With r2SCAN, we obtain for cubic tungsten dinitride (Fd3̄m) a net magnetic moment μ of 0.0 Bohr magnetons per atom.
Calculations on cubic trimanganese silicide (Fm3̄m) with r2SCAN yield a net magnetic moment μ of 0.2 Bohr magnetons per atom.
Calculations on monoclinic GeReO₄ (C2/m) with r2SCAN yield a net magnetic moment μ of 0.0 Bohr magnetons per atom.
With r2SCAN, we obtain for orthorhombic Zn₃CoTaN₄ (Cmm2) a net magnetic moment μ of 0.0 Bohr magnetons per atom.